r2SCAN gives Ag9InLa2Mg2 [C222] an absolute value of eQV_zz/h at the indium nucleus of 50.2 MHz and a position of the highest-frequency peak in the indium NQR spectrum of 8.16 MHz. r2SCAN gives Au2CaEuIn4 [Amm2] an absolute value of eQV_zz/h at the europium nucleus of 216 MHz and a position of the highest-frequency peak in the europium NQR spectrum of 60.5 MHz. r2SCAN predicts that Sc3NiAl3Sn2 [P-62m] has an absolute value of eQV_zz/h at the nickel nucleus of 0.793 MHz, a position of the highest-frequency peak in the nickel NQR spectrum of 0.396 MHz, a Vzz at the Al nucleus of -1.74 ×10²¹ V/m², an aluminum electric field gradient (EFG) asymmetry parameter of 0.45, an absolute value of eQV_zz/h at the aluminum nucleus of 6.17 MHz and a position of the highest-frequency peak in the aluminum NQR spectrum of 1.78 MHz. r2SCAN predicts that Al2CaIr2 [P4/mbm] has an absolute value of eQV_zz/h at the aluminum nucleus of 4.36 MHz and a position of the highest-frequency peak in the aluminum NQR spectrum of 1.31 MHz. r2SCAN predicts that AsHfNaO5 [C2/c] has an absolute value of eQV_zz/h at the hafnium nucleus of 4037 MHz, a position of the highest-frequency peak in the hafnium NQR spectrum of 862 MHz, a Vzz at the As nucleus of -1.68 ×10²¹ V/m², an arsenic electric field gradient (EFG) asymmetry parameter of 0.42, an absolute value of eQV_zz/h at the arsenic nucleus of 12.7 MHz and a position of the highest-frequency peak in the arsenic NQR spectrum of 6.52 MHz. r2SCAN predicts that Mg2MoN4Zn [I-42m] has an absolute value of eQV_zz/h at the zinc nucleus of 9.17 MHz, a position of the highest-frequency peak in the zinc NQR spectrum of 2.75 MHz, a Vzz at the Mo nucleus of 2.69 ×10²¹ V/m², a molybdenum electric field gradient (EFG) asymmetry parameter of 0.00, an absolute value of eQV_zz/h at the molybdenum nucleus of 1.43 MHz and a position of the highest-frequency peak in the molybdenum NQR spectrum of 0.429 MHz. r2SCAN predicts that CFe4Ga2Mn2 [P4/mmm] has an absolute value of eQV_zz/h at the gallium nucleus of 2.82 MHz, a position of the highest-frequency peak in the gallium NQR spectrum of 1.41 MHz, a Vzz at the C nucleus of 0.10 ×10²¹ V/m² and a carbon electric field gradient (EFG) asymmetry parameter of 0.00. r2SCAN predicts that Ag4AlZn2 [Cmmm] has an absolute value of eQV_zz/h at the aluminum nucleus of 4.82 MHz and a position of the highest-frequency peak in the aluminum NQR spectrum of 1.42 MHz. r2SCAN+rVV10 predicts that Bi2HfS5 [Cmcm] has an absolute value of eQV_zz/h at the hafnium nucleus of 1419 MHz and a position of the highest-frequency peak in the hafnium NQR spectrum of 290 MHz. r2SCAN predicts that NaIn(SeO4)2 [C2/m] has an absolute value of eQV_zz/h at the indium nucleus of 48.8 MHz, a position of the highest-frequency peak in the indium NQR spectrum of 8.13 MHz, a Vzz at the Se nucleus of -6.29 ×10²¹ V/m² and a selenium electric field gradient (EFG) asymmetry parameter of 0.27. r2SCAN+rVV10 gives C6H7BrClN [P-1] an absolute value of eQV_zz/h at the bromine nucleus of 43.4 MHz, a position of the highest-frequency peak in the bromine NQR spectrum of 24.4 MHz, a Vzz at the Cl nucleus of 35.4 ×10²¹ V/m², a chlorine electric field gradient (EFG) asymmetry parameter of 0.15, an absolute value of eQV_zz/h at the chlorine nucleus of 69.9 MHz and a position of the highest-frequency peak in the chlorine NQR spectrum of 35.1 MHz. r2SCAN+U+rVV10 predicts that RbSr3Cu4Cl12 [R32] has an absolute value of eQV_zz/h at the strontium nucleus of 12.1 MHz and a position of the highest-frequency peak in the strontium NQR spectrum of 1.89 MHz.